DFT results

crystal  symmetry  case  theory  work function [eV]
LuMnSi  Pnma, No. 62  (001) slab  r2SCAN  3.13
C4GaV8  C2/m, No. 12  (201) slab  r2SCAN  4.06
HfMnNiSi2Ti  P2_1/m, No. 11  (20-1) slab  r2SCAN+rVV10  3.52
HfOTi2  Cmmm, No. 65  (021) slab  r2SCAN  3.79
Mg2Pd2H  Cmce  (001) surface  r2SCAN  4.05
Ti3BO  Pnma  (120) surface  PBEsol  3.57
CuNi4Pd3  P4/mmm, No. 123  (102) slab  r2SCAN  4.58
Co2GeSi  P2_1, No. 4  (102) slab, nonmagnetic calculation  r2SCAN  4.74
Mn2SnZn  Cmcm, No. 63  (110) slab  r2SCAN+rVV10  4.30
I2OTb2  R-3m, No. 166  (0001) slab  r2SCAN+rVV10  3.40
Cd3Cr8NiS16  Cc, No. 9  (010) slab  r2SCAN  5.17
Nb15Al3Sn2  R32  (01-18) surface  r2SCAN  3.93